First-principles data

Q: What does DFT-PBEsol give for NaLi5 [P-3m1]?
A: The ρλ product along [001] is 12.96 10⁻¹⁶ Ω m² and the mixing energy relative to Li and Na in the Im-3m structure is 30.48 meV atom⁻¹.

Q: What does DFT-PBE give for AlCu [P4/mmm]?
A: The ρλ product along [001] is 5.946 10⁻¹⁶ Ω m².

Task: estimate the DFT-PBE result for AlNi [P4/mmm].
Answer: ρλ product along [001] 7.315 10⁻¹⁶ Ω m²